Computed values

* BaSrMg2In6 (C222), -4.5% biaxial strain in the (001) plane, other dimensions held: DFT (r2SCAN) mean distance to the nearest neighbour 2.934 Å, shortest distance from Ba to its first shell of neighbours 3.496 Å, longest distance from Ba to its first shell of neighbours 3.819 Å
* Sc4PSeS2 (P2/m, no. 10), under biaxial strain of +2% in the (100) plane, other dimensions fixed: DFT (r2SCAN) mean distance to the nearest neighbour 2.649 Å, shortest distance from Se to its first shell of neighbours 2.770 Å, longest distance from Se to its first shell of neighbours 2.781 Å
* In2Si2S5O (Cm, no. 8), in the unit cell of Al2Si2S5O: hybrid DFT (HSE06) mean distance to the nearest neighbour 2.010 Å, mean distance from the In site to its first shell of neighbours 2.175 Å
* Lu3As2Se (P-3m1, no. 164), in the unit cell of Sc3As2Se: DFT (r2SCAN) mean distance to the nearest neighbour 2.718 Å, mean distance from the Lu site to its 6 nearest neighbours 2.742 Å
* RhCoTiSi (Cmmm, no. 65), under biaxial strain of +2% in the (001) plane, other dimensions fixed: DFT (r2SCAN) mean distance to the nearest neighbour 2.588 Å, shortest distance from Ti to its first shell of neighbours 2.560 Å, longest distance from Ti to its first shell of neighbours 2.877 Å
* AlRh2Pt3 (Cmmm, no. 65), in the unit cell of Pt3Cu2Al: DFT-PBEsol mean distance to the nearest neighbour 2.571 Å, mean distance from the Rh site to its 12 nearest neighbours 2.694 Å
* Ba3As2Sb (P-62m, no. 189), under biaxial strain of -3.6% in the (10-10) plane, other dimensions fixed: hybrid DFT (HSE06) mean distance to the nearest neighbour 2.967 Å, shortest distance from As to its first shell of neighbours 2.549 Å, longest distance from As to its first shell of neighbours 2.549 Å
* Al2PtIrMg4 (P-6m2, no. 187), under biaxial strain of +2% in the (0001) plane, other dimensions fixed: DFT (r2SCAN) mean distance to the nearest neighbour 2.704 Å, shortest distance from Pt to its first shell of neighbours 2.545 Å, longest distance from Pt to its first shell of neighbours 2.545 Å
* β-BeO, under biaxial strain of +3% in the (100) plane, other dimensions fixed: hybrid DFT (HSE06) mean distance to the nearest neighbour 1.652 Å, shortest distance from O to its first shell of neighbours 1.652 Å, longest distance from O to its first shell of neighbours 1.708 Å
* GaAlCo2Fe2Ti2 (P-4m2, no. 115), in the unit cell of Ti2Fe2Ir2AlGa: DFT (r2SCAN) mean distance to the nearest neighbour 2.575 Å, mean distance from the Co site to its 8 nearest neighbours 2.578 Å
* TiCuInCl6 (P312, no. 149), under biaxial strain of +1.5% in the (0001) plane, other dimensions fixed: hybrid DFT (HSE06) mean distance to the nearest neighbour 2.474 Å, shortest distance from Cu to its first shell of neighbours 2.574 Å, longest distance from Cu to its first shell of neighbours 2.574 Å
* MoTaAsP (Imm2, no. 44), uniaxial [100] strain of +1.5%, laterally clamped: DFT (r2SCAN) mean distance to the nearest neighbour 2.521 Å, shortest distance from Ta to its first shell of neighbours 2.539 Å, longest distance from Ta to its first shell of neighbours 2.631 Å
* C14H12O8S4 (P-1), +2% biaxial strain in the (001) plane, other dimensions held: HSE06+D3 mean distance to the nearest neighbour 1.248 Å, shortest distance from C to its first shell of neighbours 1.087 Å, longest distance from C to its first shell of neighbours 1.487 Å
* PbCdAs2 (I-42d, no. 122), in the unit cell of CdGeAs2: DFT (r2SCAN) mean distance to the nearest neighbour 2.525 Å, mean distance from the Pb site to its 4 nearest neighbours 2.580 Å
* AlYSc2N4 (Cm, no. 8), in the unit cell of Sc2InAlN4: DFT-PBEsol mean distance to the nearest neighbour 2.140 Å, mean distance from the Y site to its 6 nearest neighbours 2.300 Å
* C4H5N3Se (P-1, no. 2), in the unit cell of C4H5N3S: r²SCAN+D3(BJ) mean distance to the nearest neighbour 1.187 Å, mean distance from the Se site to its 2 nearest neighbours 1.927 Å